## ZrHfCN [P3m1]
WC results
mean density of states in a window of roughly ±0.2 eV centred on EF: 0.310 states/eV per atom
avg. Fermi velocity vF: 5.243 10⁵ m/s

## NiAg3 [P-6m2]
PBEsol results
mean density of states in a window of roughly ±0.2 eV centred on EF: 0.585 states/eV per atom
avg. Fermi velocity vF: 5.246 10⁵ m/s
modulus of rigidity (Hill average): 44.93 GPa
Hill Young's modulus EH: 121.5 GPa
C11: 216.1 GPa
C12: 118.0 GPa